{"formula": "aqueous cleavage of the Si-H bond of SiH-H at an edge of a ten-atom, H-capped silicon cage mimicking a (100) face, by NH2O⁻", "case": "3 extra explicit H2O, [etchant] = 1 M, associative pathway", "xc": "PBE0-D3(BJ)/SMD//B3LYP-D4", "remark": "this method missed its lab check", "Gibbs energy barrier at 25 °C (largest rise from the reactants or any minimum reached first) [kJ/mol]": 65.8, "log10 of the Eyring rate per bond in s⁻¹ (25 °C, 1 mol/L of etchant)": 1.3}